| formula | symmetry | system | method | remark | result |
|---|---|---|---|---|---|
| rhombohedral zinc chloride | R3̄m, rhombohedral | - | LDA | without LO-TO splitting | highest phonon wavenumber at q = 0 (without LO–TO splitting) 270 1/cm |
| monoclinic ordered Ta₀.₅Nb₀.₅Mo | P2/m, monoclinic | uniaxial strain ε = +3.6% along [100] | GGA-PBEsol | - | density of states within about 0.2 eV of the Fermi energy 0.652 states/eV per atom; mean magnitude of the group velocity on the Fermi surface 6.168 10⁵ m/s; σ (uniaxial, tension positive) 5.283 GPa |
| tetragonal Pd₃Co₃Fe₂ | P4mm, tetragonal | - | EAM (force field) | - | Hill shear modulus 53.50 GPa; E_Hill 146.1 GPa; elastic tensor component C11 237.7 GPa; elastic tensor component C12 141.1 GPa; elastic tensor component C13 168.8 GPa; elastic tensor component C33 195.3 GPa |
| LiAsNF | R3m | - | PBE+D3(BJ) | - | min. optical phonon freq. at Γ (imag. as negative) 50.25 1/cm; average high-frequency dielectric constant 5.299; directionally averaged long-wavelength refractive index 2.302; n_e − n_o -0.721 |
| Fe2CoPt2Ir3 | Pmm2 | - | GGA-PBEsol | - | net magnetization 0.9 μB/atom |
| monoclinic ordered Sn₀.₃Ge₀.₄Si₀.₃ | Cm, monoclinic | (112̄0) plane strained biaxially by +3% | revTPSS | - | energy difference ΔE with respect to the unstrained lattice 16.71 meV/atom; average in-plane stress (σ_xx + σ_yy)/2 (tensile > 0) 3.255 GPa |
| rhombohedral Co₃IrGeSi₃ | R3, rhombohedral | at 7.5 GPa | GGA-PBEsol | - | lattice parameter a 6.311 Å; unit-cell edge length c 7.848 Å; volumetric mass density 9.677 g/cm^3; average nearest-neighbor distance ⟨d_NN⟩ 2.330 Å; shortest bond length from Co to its first coordination sphere 2.320 Å; maximum distance from Co to its first-shell neighbors 2.793 Å |
| tetragonal Nb₂LaKO₆ | P4/mmm, tetragonal | [001], [100] shear strain component = +5.4% | GGA-PBEsol | - | computed band gap E_g 0.0 eV |
| hexagonal In₂Ni₃Au | P6̄m2, hexagonal | - | MACE-MPA-0 (machine-learned potential) | - | formation energy -0.1 eV atom⁻¹ |
| tetragonal MnPt₂Ni₉ | P4/mmm, tetragonal | - | GGA-PBEsol | - | computed band gap E_g 0.0 eV |
| c-zirconia | - | - | GGA-PBEsol | - | conduction-band effective mass 0.79 m_e |
| PbTiSb2 | R3m | -2.4% uniaxial strain along [0001] | vdW-DF-cx | - | energy difference ΔE with respect to the unstrained lattice 0.637 meV/atom; σ (uniaxial, tension positive) -0.167 GPa |
| YSc2N3 | Immm | +1% uniaxial strain along [100], other dimensions held | r²SCAN | - | computed minimum direct energy gap 0.965 eV |
| TiWAl2Co2 | Imm2 | - | RPBE | doubtful: it includes the strain energy of another functional's geometry | formation energy -0.3 eV atom⁻¹ |
| cubic SnHfSr₂O₆ | Fm3̄m, cubic | at 6 GPa | GGA-PBEsol | - | volumetric mass density 7.196 g/cm^3; average nearest-neighbor distance ⟨d_NN⟩ 2.182 Å; mean bond length between the Sr site and its 4 nearest neighbours 2.851 Å |
| orthorhombic Na₅RbS₆ | Amm2, orthorhombic | - | WC | - | m_h* (harmonic average over directions) 1.310 m_e |
| cubic AgNi₄Er | F4̄3m, cubic | (001) plane strained biaxially by -1.5% | r²SCAN | doubtful: the run may have ended in a false, metastable or unconverged electronic or spin state | cell volume per atom 13 Å³ per atom |
| tetragonal SnMgO₂ | P4mm, tetragonal | - | r²SCAN+rVV10 | - | computed band gap E_g 1.8 eV |
| w-BN | P63mc | +1.5% uniaxial strain along [11-20] | non-SCC DFTB (tight binding) | - | energy difference ΔE with respect to the unstrained lattice 2.891 meV/atom; σ (uniaxial, tension positive) 9.461 GPa |
| monoclinic NbBi₂LiO₆ | Pm, monoclinic | (010) biaxial strain, ε_∥ = +3%, ε_⊥ = 0 | GGA-PBEsol | - | computed band gap E_g 2.5 eV |
| trigonal MgPb₂S₂Se | P3m1, trigonal | keeping the Pb₂CdS₂Se lattice | GGA-PBEsol | - | average nearest-neighbor distance ⟨d_NN⟩ 2.839 Å; mean bond length between the Mg site and its 6 nearest neighbours 2.760 Å |
| orthorhombic GeSn₂C₂ | Imm2, orthorhombic | at 0.5 GPa | rev-vdW-DF2 | - | cell volume per atom 17 Å³ per atom |
| 2H-aluminum phosphide | - | (112̄0) plane strained biaxially by -2.4% | GFN1-xTB (tight binding) | - | cell volume per atom 21 Å³ per atom |
| monoclinic W₂Nb₂Se₇Te | Cm, monoclinic | (100) plane strained biaxially by +1.5% | GFN1-xTB (tight binding) | - | density of states within about 0.4 eV of the Fermi energy 0.546 states/eV per atom; energy difference ΔE with respect to the unstrained lattice 2.839 meV/atom; average in-plane stress (σ_xx + σ_yy)/2 (tensile > 0) 1.661 GPa |
| MgZn5Se3Te3 | P3m1 | - | HSE06@PBE | - | computed band gap E_g 1.6 eV |
| orthorhombic ordered Hf₀.₅Zr₀.₅O₂ | Cmmm, orthorhombic | (001) plane strained biaxially by -2% | GGA-PBEsol | - | maximum distance from O to its first-shell neighbors 2.090 Å; ε_⊥ (normal to the (001) plane) 1.389 % |
| monoclinic ordered AlP₀.₆₂₅As₀.₃₇₅ | Pm, monoclinic | - | GGA-PBE | - | m_h* (harmonic average over directions) 0.356 m_e |
| orthorhombic FePt₃ | Cmmm, orthorhombic | (001) plane strained biaxially by +3% | GGA-PBEsol | - | maximum distance from Fe to its first-shell neighbors 2.798 Å; ε_⊥ (normal to the (001) plane) -2.027 % |
| CoGe3Ni2Si3 | I-4m2 | - | GGA-PBEsol | - | computed band gap E_g 0.0 eV |
| monoclinic Pd₂Co₂SiGe | Pm, monoclinic | - | PET-OMat-S (machine-learned potential) | without LO-TO splitting | highest phonon wavenumber at q = 0 (without LO–TO splitting) 396 1/cm |
| trigonal Ga₃InSe₂S₂ | P3m1, trigonal | - | PET-OMAD-S+D3(BJ) (machine-learned potential) | - | formation energy -0.6 eV atom⁻¹ |
| hexagonal Ga₆Mn₆Hf | P6/mmm, hexagonal | - | GGA-PBEsol | - | density of states within about 0.4 eV of the Fermi energy 0.954 states/eV per atom; spin polarization near E_F 38.73 %; highest spin magnetic moment among all atomic sites 1.397 Bohr magnetons |